Computed values

We ran PBEsol ΔSCF on r²SCAN+rVV10 geometries on a Si atom (in Cl2Si; bonded to 2 Cl, and to 2 O of the surface) of the adsorbed product of the step O-H* + O-SiCl3* → (O)2SiCl2* + HCl (earlier: SiCl4 binds at O-H and loses Cl as HCl) on OH-terminated amorphous SiO2 (4.1 OH nm⁻²) (coverage 0.69 × 10¹⁴ cm⁻²) (remark: its lab check passed, but had no case like this; one small patch, and a learned potential made the glass; the surface is metastable, as it has a lower form; the product may have lower forms) and found that its BE(Si 2p3/2) relative to E_vac of the surface prior to adsorption (single-line experimental calibration) is 109.27 eV and its Si 2p3/2 core-level shift with respect to the substrate line is 0.68 eV.
We ran transition-state theory on r²SCAN+rVV10 on the reaction C5H13O2Si* + H* → C3H8 + C2H6O2Si* at a full inhibitor layer of trimethoxy(propyl)silane (bound by Si(nPr)(OMe)3 + H* → SiC5H13O2* + CH4O; 2.5 per nm²) on amorphous HfO2 surface with an OH density of 6.7 nm⁻² (supercell area of 1.19 nm²) (remark: this method missed its lab check on layers' densities and losses; one patch of a glass that a learned potential made; with estimated vibrations) and found that its base-10 logarithm of the forward frequency factor in s⁻¹ at 250 °C is 14.3 and its common logarithm of the forward-reaction rate coefficient in s⁻¹ at 250 °C is -7.1.
When a Si interstitial in hexagonal VSi2 (vanadium silicide) [P6222, no. 180] is calculated with GGA-PBEsol (remark: not checked against measurements), the effective defect formation energy in the stoichiometric compound at 300 °C is 4.64 eV.
We ran r²SCAN+rVV10 on AlN in the flat-layer P6_3/mmc-type hexagonal structure (planarity imposed), 25% of cation sites occupied by Nd (relaxed lattice parameters and positions (zero stress), one Al36Nd12N48 SQS, no configurational averaging) and found that its effective coordination number (ECN) of Al is 4.0, its mean bond distance of Al to its bonded neighbours is 1.952 Å, its effective coordination number (ECN) of Nd is 4.5, its mean bond distance of Nd to its bonded neighbours is 2.325 Å, its effective coordination number (ECN) of N is 3.5 and its mean bond distance of N to its bonded neighbours is 1.973 Å.
When a Cu substitutional on Al in α-Al2O3 [R-3c, no. 167] (charge state 0, 2 unpaired spins, defect concentration 1e20 cm⁻³) is calculated with HSE06 (partly with r²SCAN force constants) + T-matrix and Boltzmann transport (remark: the same calculation in r2SCAN missed its lab check; leaves out scattering by the defect's spin or reorientation), the mean phonon-defect scattering rate τ⁻¹ at 2 THz from the mass perturbation V_M alone is 0.15 ns⁻¹, the mean phonon-defect scattering rate τ⁻¹ at 3 THz from the mass perturbation V_M alone is 0.99 ns⁻¹, the mean phonon-defect scattering rate τ⁻¹ at 4 THz from the mass perturbation V_M alone is 4.6 ns⁻¹, the mean phonon-defect scattering rate τ⁻¹ at 6 THz from the mass perturbation V_M alone is 85 ns⁻¹, the mean phonon-defect scattering rate τ⁻¹ at 8 THz from the mass perturbation V_M alone is 80 ns⁻¹ and the mean phonon-defect scattering rate τ⁻¹ at 12 THz from the mass perturbation V_M alone is 36 ns⁻¹.
When an In atom (bonded to 6 O; 3.94 Å from the defect) at an O vacancy holding one H (charge +1; as H on metal; the missing O was bonded to 1 In and 3 Zn; nearest metals Zn at 1.9 Å, Zn at 2.0 Å, In at 2.0 Å, Zn at 2.8 Å and Zn at 3.3 Å) in InGaZnO4 (amorphous) is calculated with r²SCAN (remark: not checked against measurements; a learned potential made the glass; includes a lasting rearrangement of the glass; without the cell's charged background, about 0.2 eV higher per unit of positive charge; with the core hole its sign may differ), the In 1s binding energy shift without final-state effects, relative to the In average in the defect-free film is -0.29 eV and the initial-state contribution to the In 1s binding energy shift, referenced to the same atom with no defect present is -0.06 eV.
We ran r²SCAN+rVV10 on TiO2 (anatase, 8 f.u.) with Ti partially replaced by 1 Sr and 2 Ta (most stable arrangement identified, P1 cell fully relaxed at 0 GPa, ideal anatase axis convention with a ≤ b) (remark: not checked against measurements) and found that its unit cell parameter a is 3.778 Å, its lattice constant b is 3.810 Å, its lattice parameter c is 10.566 Å, its cell volume per formula unit is 38.00 Å3 and its largest cell-angle deviation Δθ_max from 90° is 1.4 °.
We ran optB88-vdW//rev-vdW-DF2 on the reaction Ru(PhEt)(chd)* + O* → Ru(PhEt)* + cyclo[CH(O)CH2CH2CHCHCH]* on Ru(0001) precovered with 7.5 O per nm² (1.59 nm² cell, PhEt: ethylbenzene, chd: 1,3-cyclohexadiene) (remark: the same calculation in rev-vdW-DF2 missed its lab check on clean surfaces' barriers; only an estimate, as no saddle converged) and found that its E_act vs. separately adsorbed reactants is 1.79 eV.
When MoO2Cl2(ads) on TiN(111) with oxygen termination (1 ML, next nitrogen sites) and an H:O ratio of 1:3 in the terminating layer, H being bound to O (molecular adsorption, coverage 1.08 nm⁻²) is calculated with r²SCAN+rVV10 (remark: an idealized termination), the Bader net charge on the adsorbed molecule or its fragments is -0.54 e, the adsorbate-induced work-function shift, Δφ is 1.96 eV and the size of the Hirshfeld-partitioned spin moment on the adsorbed species is 0.70 μ_B.
When AlMe2(OiPr) adsorbed on bare Cu(111) (molecular adsorption, coverage 0.67 nm⁻²) is calculated with r²SCAN+rVV10, the Bader net charge on the adsorbed molecule or its fragments is 0.04 e and the adsorbate-induced work-function shift, Δφ is -0.46 eV.
We ran PBEsol (partly with r²SCAN force constants) + T-matrix and Boltzmann transport on a C substitutional on As in zinc blende InAs (q = -1, defect density 1×10²⁰ cm⁻³, without phonon-carrier scattering) (remark: the same calculation in r2SCAN missed its lab check on dopants that give free carriers; the defect's scattering is probably a little low; the host's gap nearly or wholly closes in this functional) and found that its lattice contribution to the thermal conductivity at 200 K is 23.1 W/m·K, its lattice contribution to the thermal conductivity at 400 K is 11.3 W/m·K and its lattice contribution to the thermal conductivity at 600 K is 7.16 W/m·K.
When wurtzite ZnO with 25% Ca on the cation sublattice (film orientation (0001), -3% biaxial strain, single quasi-random Zn36Ca12O48 supercell, mono-domain) is calculated with GGA-PBEsol (remark: not checked against measurements), the elastic stiffness C11 is 165 GPa, the elastic stiffness C12 is 111 GPa, the elastic stiffness C13 is 102 GPa, the elastic stiffness C33 is 188 GPa and the elastic stiffness C44 is 22 GPa.
When CH3CCHC(CH3)O adsorbed on Co/Si-terminated CoSi(100) is calculated with RPBE//rev-vdW-DF2 (remark: the same calculation in rev-vdW-DF2 missed its lab check), the formation energy relative to CH4(g), H2O(g) and H2(g) is 6.25 eV.
When the aqueous cleavage of the Hf-N bond of Hf(NH2)3-NHHf(NH2)3 (a cluster model of a nitrogen-rich nitride of Hf) by OH⁻ (3 further explicit waters, etchant at 1 mol/L, hydrolysis) is calculated with ωB97M-V/SMD//B3LYP-D4 (remark: this method missed its lab check; includes the metal's uptake of water; the metal may hold too few waters; forms with a further bridge, which can be much lower, were left out), the ΔE_elec of the reactant complex vs. separated reactants is -389.4 kJ/mol, the electronic activation energy ΔE‡ for breaking the Hf–N bond, referenced to infinitely separated reactants is -338.4 kJ/mol and the electronic energy of the product complex relative to the isolated reactants is -405.5 kJ/mol.
We ran r²SCAN on In on Ga's site at the threading mixed (a+c) dislocation in hexagonal GaN (gallium nitride) [P63mc, no. 186] (1/3⟨11-23⟩(1-100) slip system, dislocation line along [0001], lowest-energy core configuration found, 1 defect per 10.4 Å of dislocation length) (remark: this method missed its lab check in Si; may not be converged with the cell's size) and found that its binding energy to the dislocation in charge state 0 (positive = attractive) is 1.13 eV.
We ran RPBE on Mo self-diffusion along the Σ13 (510)[001] symmetric tilt grain boundary in bcc Mo (remark: the same calculation in r2SCAN missed its lab check; may depend on the cell's width) and found that its self-interstitial migration barrier along [1-50] (Mo) is 2.12 eV.
When [In(CH2N5)(CH3N5)(OH)(H2O)3]⁺(aq) (octahedral, singlet, ligand bound by 2 ring N, protonated at ring N; ligand, in any protonation state: 5-aminotetrazolate) is calculated with ωB97M-V/SMD//B3LYP-D4 with no outer waters, the lowest Wiberg bond order from In to the ligand's ring N is 0.36, the highest Wiberg bond order from In to the ligand's ring N is 0.41, the In-OH bond order (Wiberg) is 0.56, the lowest In–H2O bond order (Wiberg) is 0.26 and the largest In–O(water) Wiberg bond index is 0.28.
When the He + Ru system (two neutral atoms in free space) (lowest state found, E(AB) − E(A) − E(B)) is calculated with scalar-relativistic CCSD(T) (remark: not checked against measurements), the interaction potential at an internuclear distance of 0.07 Å is 10363.3 eV, the interaction potential at an internuclear distance of 0.1 Å is 6034.9 eV, the interaction potential at an internuclear distance of 0.125 Å is 4167.8 eV, the interaction potential at an internuclear distance of 0.15 Å is 3018.4 eV, the interaction potential at an internuclear distance of 0.25 Å is 1148.0 eV and the interaction potential at an internuclear distance of 0.3 Å is 789.2 eV.
When Pd adatom on free-standing O-doped 1H-TaS2 monolayer (one upper-face S replaced by O) is calculated with RPBE on rev-vdW-DF2 geometries (remark: not checked against measurements; a trap on the path costs more to leave), the penetration barrier from above, relative to the landing site is 2.69 eV and the bottom-to-top penetration barrier (E_b) from the as-landed adsorbed state is 2.94 eV.
When the gas-phase reaction [Sc(NEtMe)3]2 → 2 Sc(NEtMe)3 is calculated with r²SCAN-D4//PBE0-D3(BJ) (remark: not checked against measurements), the ΔH_diss(298 K) is 236.2 kJ/mol.
We ran PBE0-D3(BJ)//ωB97X-D3(BJ) on the gas-phase dissociation Sn(SiCl3)Cl3 → Sn(SiCl3)Cl2 + Cl (remark: not checked against measurements) and found that its bond dissociation energy at 0 K is 3.56 eV.
We ran optB88-vdW on rev-vdW-DF2 geometries on an ordered monolayer of the thiol C10H5F17S (R-SH → RS* + ½ H2, R = 1H,1H,2H,2H-perfluorodecyl) on bare (111)-oriented gold surface (3.43 molecules per square nanometre, with 1 in the computational cell) (remark: this kind of calculation missed its lab check; without the metal adatoms that real thiolates bind; such changes were mostly too negative; noisy by about 0.05 eV; without the herringbone reconstruction) and found that its work function difference (coated minus uncoated) is -0.09 eV.
We ran r²SCAN + Landauer transport on Si at the Σ5 (310)[001] symmetric tilt grain boundary in fcc Rh (substitutional (Rh replaced), solute loading 4.38 atoms per nm²) (remark: this method missed its lab check on pure metals' clean boundaries; may not be converged) and found that its excess specific resistance relative to the clean boundary is 0.101 fΩ m², its AR is 0.626 fΩ m², its mean reflection coefficient for electrons is 59.7 % and its Landauer conductance per unit area is 0.9534 ×10¹⁵ S/m².
We ran LDA on wurtzite GaN with La on 33.3% of the cation sites (stress-free, one quasi-random Ga32La16N48 cell) (remark: the same calculation in r2SCAN+rVV10 missed its lab check) and found that its ε∞ (E ⊥ c) is 7.54 and its high-frequency relative permittivity ε_∞ along c is 7.49.
We ran LDA on a 0°-aligned WSe2/WSe2 bilayer (bottom layer AbA, top layer BcB) (P_⊥ = 4 GPa, sites bottom → top, anions uppercase) (remark: not checked against measurements) and found that its E_VBM − E_vac (top side) is -4.979 eV and its conduction band minimum relative to the top vacuum level is -3.978 eV.
We ran ωB97X-D3(BJ) on the reactant complex of the gas-phase reaction Mo(N(CH3)2)4 + SiH3OH → Mo(N(CH3)2)3(OSiH3) + HN(CH3)2 (singlet; second reactant: a molecular model of a lone silanol, in its smallest model; surface modeled: silica) and found that its distance between the H and N atoms that become bonded in the reaction is 3.16 Å and its Mayer bond order for the hydrogen–nitrogen bond established in the course of the reaction is 0.00.
When ZB Al0.67Sc0.33N:Be,O (2.08% of cations replaced by Be, 2.08% of anions by O) (relaxed lattice parameters and positions (zero stress), one Al31Sc16BeN47O SQS, no configurational averaging) is calculated with r²SCAN+rVV10, the cell volume normalised by the number of cation sites is 23.17 Å3.
When amorphous indium gallium oxide (1:5 In:Ga) with one O replaced by N (charge -1, as a nitride ion, with N bonded to Ga at 1.80 Å, Ga at 1.85 Å, Ga at 1.88 Å) is calculated with r²SCAN (remark: a learned potential made the glass), the highest local vibrational mode frequency of the defect (harmonic, frozen host) is 848 1/cm and the net atomic charge of that N from Bader analysis is -1.61 e.
We ran LC-ωPBE-D3(BJ)/SMD//B3LYP-D4 with no outer waters on complex formation in water (C6H6O2 + [Si(C6H4O2)2(OH)2]²⁻ → [Si(C6H4O2)3]²⁻ + 2 H2O) (ligand, in any protonation state: catecholate) (remark: not checked against measurements, and ωB97M-V/SMD's mean absolute error on binding constants is 8.1 log units) and found that its base-10 logarithm of the equilibrium constant at 25 °C is 9.8.
When the etch step (*N)2SiF2 + HF(g) + MeOH(g) → (*N)SiF3 + *NH + CH3OH(g) (HF breaking the Si-N back bond, with MeOH as the proton's relay; once the site has reacted with 1 HF; the site also has a dative bond to *NH2) on β-Si3N4(0001) with 6.0 × 10¹⁴ NH2/cm² and 6.0 × 10¹⁴ NH/cm² (in-plane cell area of 1.50 nm²) is calculated with rev-vdW-DF2//r²SCAN+rVV10 (remark: r2SCAN+rVV10 missed its lab check on barriers; a lower adsorbed state, with the proton already passed, may exist; a lower path may exist), the E_a (from the adsorbed state) is 1.13 eV.
When NaTl-type LiZn [Fd-3m] ((111) top surface, current in that plane and perpendicular to [10-1], single crystal with fully diffuse surfaces) is calculated with r²SCAN + a Boltzmann size-effect model (remark: not checked against measurements; its bulk resistivity comes from a calculation that missed its lab check), the electrical resistivity as a 5 nm thin film at 295 K is 15.8 μΩ cm, the electrical resistivity as a 10 nm thin film at 295 K is 11.5 μΩ cm and the electrical resistivity as a 20 nm thin film at 295 K is 9.28 μΩ cm.
We ran ωB97X-D3(BJ) on gaseous SiH2(NHtBu)2⁺ (doublet, cation of: bis(tert-butylamino)silane (BTBAS)) and found that its N–Si–N interatomic angle is 106 °.